## bare Si(100), with buckled dimers (p(2×2)), one impact of a neutral 50 eV Xe atom, incident along the normal, on a line that passes 1.79 Å from Si at the top and 0.84 Å from Si 1.4 Å below the top, slab at 0 K
r²SCAN molecular dynamics results
remark: not checked against measurements; a longer run might end differently; not converged with the k-mesh; one trajectory, not a mean
relaxed depth of the Xe that stays (below the host's highest atom, negative above it): -1.4 Å
distance from the Xe that stays to the nearest Si atom (after relaxing): 3.99 Å
number of the slab's bonds left broken (between the atoms that remain, after relaxing): 13
number of new bonds in the slab (between the atoms that remain, after relaxing): 18